Calculations on BaRhIn5 (P4/mmm) with r2SCAN yield a principal component of the electric field gradient at the barium site of 2.01 ×10²¹ V/m², a barium electric field gradient (EFG) asymmetry parameter of 0.00, a magnitude of the Ba quadrupole coupling constant of 11.5 MHz, a position of the highest-frequency peak in the barium NQR spectrum of 5.75 MHz, a principal component of the electric field gradient at the rhodium site of -2.13 ×10²¹ V/m² and a rhodium electric field gradient (EFG) asymmetry parameter of 0.00.
Calculations on NiIrAs6 (C2/m) with r2SCAN yield a principal component of the electric field gradient at the nickel site of 1.90 ×10²¹ V/m², a nickel electric field gradient (EFG) asymmetry parameter of 0.78, a magnitude of the Ni quadrupole coupling constant of 7.43 MHz and a position of the highest-frequency peak in the nickel NQR spectrum of 4.08 MHz.
With r2SCAN, we obtain for NbCo4Ru (F-43m) a principal component of the electric field gradient at the niobium site of 0.00 ×10²¹ V/m², a principal component of the electric field gradient at the cobalt site of -4.29 ×10²¹ V/m², a cobalt electric field gradient (EFG) asymmetry parameter of 0.00, a magnitude of the Co quadrupole coupling constant of 43.6 MHz, a position of the highest-frequency peak in the cobalt NQR spectrum of 9.35 MHz and a principal component of the electric field gradient at the ruthenium site of 0.00 ×10²¹ V/m².
Calculations on Zr2PdZn6 (P-3m1) with r2SCAN yield a principal component of the electric field gradient at the zirconium site of 4.40 ×10²¹ V/m², a zirconium electric field gradient (EFG) asymmetry parameter of 0.00, a magnitude of the Zr quadrupole coupling constant of 18.7 MHz, a position of the highest-frequency peak in the zirconium NQR spectrum of 5.62 MHz, a principal component of the electric field gradient at the palladium site of 2.36 ×10²¹ V/m² and a palladium electric field gradient (EFG) asymmetry parameter of 0.00.
Calculations on HfTiAsP (P-6m2) with r2SCAN yield a principal component of the electric field gradient at the hafnium site of -6.37 ×10²¹ V/m², a hafnium electric field gradient (EFG) asymmetry parameter of 0.00, a magnitude of the Hf quadrupole coupling constant of 519 MHz, a position of the highest-frequency peak in the hafnium NQR spectrum of 111 MHz, a principal component of the electric field gradient at the titanium site of -1.78 ×10²¹ V/m² and a titanium electric field gradient (EFG) asymmetry parameter of 0.00.
Calculations on Ti5Si2As2 (Cmce) with r2SCAN yield a principal component of the electric field gradient at the silicon site of 1.94 ×10²¹ V/m², a silicon electric field gradient (EFG) asymmetry parameter of 0.07, a principal component of the electric field gradient at the arsenic site of 4.49 ×10²¹ V/m², an arsenic electric field gradient (EFG) asymmetry parameter of 0.54, a magnitude of the As quadrupole coupling constant of 33.8 MHz and a position of the highest-frequency peak in the arsenic NQR spectrum of 17.7 MHz.
With r²SCAN+rVV10, we obtain for Li2PbGeBr6 (R3) a principal component of the electric field gradient at the lead site of -3.86 ×10²¹ V/m², a lead electric field gradient (EFG) asymmetry parameter of 0.00, a principal component of the electric field gradient at the germanium site of -2.30 ×10²¹ V/m², a germanium electric field gradient (EFG) asymmetry parameter of 0.00, a magnitude of the Ge quadrupole coupling constant of 10.9 MHz and a position of the highest-frequency peak in the germanium NQR spectrum of 1.82 MHz.
Calculations on La4FeAl (P-1) with r2SCAN yield a principal component of the electric field gradient at the iron site of 1.56 ×10²¹ V/m², an iron electric field gradient (EFG) asymmetry parameter of 0.82, a principal component of the electric field gradient at the aluminum site of -1.14 ×10²¹ V/m², an aluminum electric field gradient (EFG) asymmetry parameter of 0.13, a magnitude of the Al quadrupole coupling constant of 4.05 MHz and a position of the highest-frequency peak in the aluminum NQR spectrum of 1.21 MHz.